DFT results

ullmannite-type PdSbS (space group P213) | r²SCAN | magnetic moment: 0.00 μB/atom
Co1 Ge1 Mn2 (space group Imm2) | r²SCAN+DMFT at 600 K with a fixed double counting | magnetic ions' share of the states at the poorer edge of the gap by DMFT, taken as 0 if there is no gap or a wide band sets it: 0.00 %